Calculated properties

layer of Co adatoms on the (110) surface of CoAl with mixed Al-Co termination (simulation cell of 0.91 nm² in the surface plane) was studied in RPBE//rev-vdW-DF2 (remark: not checked against measurements; lies above a mixture of thinner and denser layers in rev-vdW-DF2), where its E_f per adsorbate at 8.8 nm⁻² (average, referenced to bulk Co) equals 0.48 eV and its E_f per adsorbate at 13.2 nm⁻² (average, referenced to bulk Co) equals 0.36 eV.
W/W(110) (simulation cell of 1.14 nm² in the surface plane) was studied in rev-vdW-DF2 (remark: not checked against measurements), where its E_f per adsorbate at 0.9 nm⁻² (average, referenced to bulk W) equals 1.30 eV and its E_f per adsorbate at 14.1 nm⁻² (average, referenced to bulk W) equals 0.01 eV.
Within RPBE//rev-vdW-DF2, an adlayer of CH3C on Si-terminated TiSi(210) (axes b < c < a) (0.97 nm² cell) (remark: not checked against measurements) is found to have an average formation energy per adsorbate at a coverage of 1.0 nm⁻², relative to gas-phase CH₄ and H₂ of 2.46 eV, an average formation energy per adsorbate at a coverage of 2.1 nm⁻², relative to gas-phase CH₄ and H₂ of 2.47 eV, an average formation energy per adsorbate at a coverage of 3.1 nm⁻², relative to gas-phase CH₄ and H₂ of 2.47 eV, an average formation energy per adsorbate at a coverage of 4.1 nm⁻², relative to gas-phase CH₄ and H₂ of 2.47 eV, an average formation energy per adsorbate at a coverage of 5.1 nm⁻², relative to gas-phase CH₄ and H₂ of 2.60 eV and an average formation energy per adsorbate at a coverage of 6.2 nm⁻², relative to gas-phase CH₄ and H₂ of 2.72 eV.
Within r2SCAN+rVV10//rev-vdW-DF2, Mo/Mo(110) (simulation cell of 1.12 nm² in the surface plane) (remark: not checked against measurements) is found to have an E_f per adsorbate at 0.9 nm⁻² (average, referenced to bulk Mo) of 1.18 eV and an E_f per adsorbate at 14.3 nm⁻² (average, referenced to bulk Mo) of -0.02 eV.
Within RPBE//rev-vdW-DF2, an adlayer of atomic Si on Si-terminated C49-TiSi2(021) (axes a < c < b) (simulation cell of 1.36 nm² in the surface plane) (remark: not checked against measurements) is found to have an average formation energy per adsorbate at a coverage of 0.7 nm⁻², relative to gas-phase SiH₄ and H₂ of 0.00 eV, an average formation energy per adsorbate at a coverage of 3.7 nm⁻², relative to gas-phase SiH₄ and H₂ of -0.27 eV, an average formation energy per adsorbate at a coverage of 13.3 nm⁻², relative to gas-phase SiH₄ and H₂ of 0.03 eV and an average formation energy per adsorbate at a coverage of 15.5 nm⁻², relative to gas-phase SiH₄ and H₂ of 0.09 eV.
Within optB88-vdW//rev-vdW-DF2, adsorbed SiCl on the Ni/Si-terminated (111) surface of NiSi (simulation cell of 1.16 nm² in the surface plane) (remark: not checked against measurements; the surface itself rearranges) is found to have a ΔE_f per adsorbate at θ = 5.2 nm⁻² (ref. SiH₄(g), HCl(g), H₂(g)) of -1.36 eV.
Within RPBE//rev-vdW-DF2, an adlayer of atomic C on Al/Ni-terminated NiAl(110) (0.94 nm² cell) (remark: not checked against measurements) is found to have an average formation energy per adsorbate at a coverage of 1.1 nm⁻², relative to gas-phase CH₄ and H₂ of 2.40 eV and an average formation energy per adsorbate at a coverage of 4.3 nm⁻², relative to gas-phase CH₄ and H₂ of 2.85 eV.
adsorbed SiF on the Co/Si-terminated (110) surface of CoSi₂ (simulation cell of 1.21 nm² in the surface plane) was studied in RPBE//rev-vdW-DF2 (remark: not checked against measurements; at best metastable in rev-vdW-DF2), where its ΔE_f per adsorbate at θ = 12.4 nm⁻² (ref. HF(g), SiH₄(g), H₂(g)) equals -0.94 eV.
adsorbed CH₃CH(CH₃)O on the N/Ti-terminated (100) surface of TiN (simulation cell of 1.07 nm² in the surface plane) was studied in optB88-vdW//rev-vdW-DF2 (remark: not checked against measurements; lies above a mixture of thinner and denser layers in rev-vdW-DF2), where its ΔE_f per adsorbate at θ = 1.9 nm⁻² (ref. CH₄(g), H₂O(g), H₂(g)) equals 0.56 eV and its ΔE_f per adsorbate at θ = 2.8 nm⁻² (ref. CH₄(g), H₂O(g), H₂(g)) equals 0.51 eV.
H/IrAl(110) adlayer system with atomic H on the mixed Al/Ir termination (simulation cell of 1.02 nm² in the surface plane) was studied in rev-vdW-DF2 (remark: not checked against measurements), where its mean energy of formation per adsorbate from H₂(g) at 15.6 per nm² equals -0.51 eV, its mean energy of formation per adsorbate from H₂(g) at 17.6 per nm² equals -0.39 eV, its mean energy of formation per adsorbate from H₂(g) at 21.5 per nm² equals -0.20 eV and its mean energy of formation per adsorbate from H₂(g) at 23.5 per nm² equals -0.13 eV.
Within r2SCAN+rVV10//rev-vdW-DF2, CHC-covered Sc/Si-terminated ScSi(010) (c < a < b setting) (simulation cell of 1.16 nm² in the surface plane) (remark: not checked against measurements; the surface itself rearranges; at best metastable in rev-vdW-DF2; lies above a mixture of thinner and denser layers in rev-vdW-DF2) is found to have an average formation energy per adsorbate at a coverage of 8.6 nm⁻², relative to gas-phase CH₄ and H₂ of 3.93 eV.
Within optB88-vdW//rev-vdW-DF2, NH₂-covered Si-terminated ZrSi₂(021) (c < a < b setting) (simulation cell of 0.92 nm² in the surface plane) (remark: not checked against measurements) is found to have an average formation energy per adsorbate at a coverage of 1.1 nm⁻², relative to gas-phase NH₃ and H₂ of -1.49 eV, an average formation energy per adsorbate at a coverage of 4.4 nm⁻², relative to gas-phase NH₃ and H₂ of -1.04 eV and an average formation energy per adsorbate at a coverage of 6.6 nm⁻², relative to gas-phase NH₃ and H₂ of -0.85 eV.
Within r2SCAN+rVV10//rev-vdW-DF2, H/HfN(100) adlayer system with atomic H on the mixed Hf/N termination (simulation cell of 1.03 nm² in the surface plane) (remark: not checked against measurements; lies above a mixture of thinner and denser layers in rev-vdW-DF2; the program warned about an electronic state) is found to have a mean energy of formation per adsorbate from H₂(g) at 7.8 per nm² of -0.37 eV.
Within RPBE//rev-vdW-DF2, an adlayer of atomic Si on Si-terminated tetragonal WSi2(112) (simulation cell of 1.24 nm² in the surface plane) (remark: not checked against measurements; the surface itself rearranges) is found to have an average formation energy per adsorbate at a coverage of 7.2 nm⁻², relative to gas-phase SiH₄ and H₂ of 0.11 eV, an average formation energy per adsorbate at a coverage of 14.5 nm⁻², relative to gas-phase SiH₄ and H₂ of 0.18 eV and an average formation energy per adsorbate at a coverage of 16.9 nm⁻², relative to gas-phase SiH₄ and H₂ of 0.24 eV.
Within rev-vdW-DF2, atomic nitrogen adsorbed as a layer on Co(0001) (simulation cell of 0.85 nm² in the surface plane) (remark: not checked against measurements) is found to have a mean energy of formation per adsorbate from N₂(g) at 1.2 per nm² of -0.59 eV, a mean energy of formation per adsorbate from N₂(g) at 4.7 per nm² of -0.57 eV, a mean energy of formation per adsorbate from N₂(g) at 7.1 per nm² of -0.40 eV, a mean energy of formation per adsorbate from N₂(g) at 9.4 per nm² of -0.28 eV, a mean energy of formation per adsorbate from N₂(g) at 10.6 per nm² of -0.14 eV and a mean energy of formation per adsorbate from N₂(g) at 11.8 per nm² of -0.04 eV.
Within r2SCAN+rVV10//rev-vdW-DF2, NH adlayer on Al-terminated Al₃Ta(110) (simulation cell of 1.4 nm² in the surface plane) (remark: not checked against measurements; lies above a mixture of thinner and denser layers in rev-vdW-DF2) is found to have an average formation energy per adsorbate at a coverage of 6.5 nm⁻², relative to gas-phase NH₃ and H₂ of -0.70 eV.